Simulation summary

Task: estimate the HSE06-D3(BJ)//r2SCAN+rVV10 result for the reaction Y-O-H* + LaCp3 → Y-O-La(C5H5)2* + CpH (next cycle's ligand exchange; following O-H* + YCp3 → O-Y(C5H5)2* + CpH and then O-Y(C5H5)2* + H2O → O-Y(C5H5)(OH)* + CpH and then O-Y(C5H5)(OH)* + H2O → O-Y(OH)2* + CpH; the grafted Y is bonded to three O and one OH of the surface) on SiO$_{2}$(101) (α-cristobalite, 4.9 single silanols/nm²) (simulation box cross-sectional area: 1.63 nm2) (remark: not checked against measurements; a surface group had already gained or lost an atom, unlike in the equation; the starting fragment isn't quite the equation's).
Answer: initial-state adsorption energy ΔE$_{ads}$ (negative if energetically favourable) -1.95 eV, ΔE$_{rxn}$ (separated reactants → separated products) -0.25 eV, net energy change from isolated reactants to isolated products at the most favorable site examined -0.89 eV, energy of reaction with all products still adsorbed, relative to the isolated reactants -0.94 eV and gaseous product desorption energy 0.69 eV

Q: What does HSE06-D3(BJ)//r2SCAN+rVV10 give for the reaction O-SiH(NMe2)2* + H2O → O-SiH(NMe2)(OH)* + HNMe2 (co-reactant's ligand exchange; following O-H* + SiH(NMe2)3 → O-SiH(NMe2)2* + HNMe2; the grafted Si is bonded to one O of the surface) on ($\bar{1}$11) surface of monoclinic HfO$_{2}$, hydroxylated with 2.3 terminal and 2.3 bridging OH per nm² (simulation box cross-sectional area: 1.31 nm2) (remark: not checked against measurements)?
A: The initial-state adsorption energy ΔE$_{ads}$ (negative if energetically favourable) is -1.30 eV and the ΔE$_{rxn}$ (separated reactants → separated products) is -1.10 eV.

Task: estimate the rev-vdW-DF2//r2SCAN+rVV10 result for the etch step (*N)2SiF2 + HCl(g) → (*N)SiClF2 + *NH (HCl breaking the Si-N back bond; once the site has reacted with 1 HF; the site also has a dative bond to *NH2) on NH$_{2}$/NH-terminated β-Si$_{3}$N$_{4}$(0001) (6.0 and 6.0 nm⁻², respectively) (periodic surface cell, 1.50 nm² in area) (remark: not checked against measurements; a proton is already shared or passed in the adsorbed state).
Answer: initial-state adsorption energy E$_{ads}$ (negative values indicate binding) -0.98 eV

Q: What does RPBE//r2SCAN+rVV10 give for the reaction GeCl4(g) → GeCl3* + Cl* (dissociative adsorption) at two neighbouring atoms of a step's edge (bare Si and bare Si) on otherwise H-covered Si(001)-2×1 with unrebonded SB steps (4.73 nm² cell) (remark: not checked against measurements)?
A: The binding energy before reaction (negative if bound) is 0.25 eV and the ΔE$_{rxn}$ from the separated reactants to the product is -1.66 eV.